Calculated properties

crystal; space group; case; theory; remark; result; lab value
zinc oxide ZnO; -; at p = 2 GPa; GLLB-SC; -; hole effective mass (harmonic mean over directions) 0.674 m0; ZnO (wurtzite, P63mc) at ambient pressure: hole mass = 0.59 m_e
GaAlO3; R3m; +1% biaxial strain in the (0001) plane; r2SCAN+D3(BJ); -; "hole effective mass (harmonic mean over directions) 0.838 m0; elastic strain energy -0.305 meV per atom; mean in-plane stress σ∥ (positive = tensile) -0.917 GPa"; -
beryllium telluride BeTe; #216; +0.5% uniaxial strain parallel to [111]; PBE+SOC; -; hole effective mass (harmonic mean over directions) 0.260 m0; -
scandium aluminum nitride ScAl2N3; #119; -; PBE; doubtful; hole effective mass (harmonic mean over directions) 1.806 m0; -
AlBPSb; #156; -; LDA; -; hole effective mass (harmonic mean over directions) 0.287 m0; -
alpha-BeSO4; -; (001) in-plane biaxial strain of +2.4%, no out-of-plane cell relaxation; LDA; doubtful; hole effective mass (harmonic mean over directions) 4.847 m0; -
Y2InCu3O6; C2/m; -; PBEsol+U; doubtful; hole effective mass (harmonic mean over directions) 1.996 m0; -
vacancy-ordered double perovskite Cs2SnCl6; -; at p = 1.5 GPa; PBEsol; doubtful; hole effective mass (harmonic mean over directions) 1.347 m0; -
tetragonal perovskite PbTiO3; -; (001) biaxial strain, ε = +2%; r²SCAN; -; "hole effective mass (harmonic mean over directions) 0.519 m0; elastic strain energy 4.003 meV per atom; mean in-plane stress σ∥ (positive = tensile) 2.905 GPa"; -
zinc-blende SiGe; -; at p = 1 GPa; optB86b-vdW; -; hole effective mass (harmonic mean over directions) 0.148 m0; -
B2NP; #122; (110) biaxial strain, ε = +1.5%; vdW-DF-C09; -; hole effective mass (harmonic mean over directions) 0.605 m0; -
calcium zinc phosphide CaZn2P2; #164; -; r²SCAN; -; hole effective mass (harmonic mean over directions) 0.243 m0; -